Calculated properties

Calculations on the C$_{\mathrm{Mg}}$ defect in ordered Mg$_{0.5}$Zn$_{0.5}$Se (P$\bar{4}$m2) (alloy with an ordered atomic arrangement) with r2SCAN+rVV10 (remark: this charge state isn't settled) yield a Q$_{Bader}$(C), q = -2 of -1.03 e.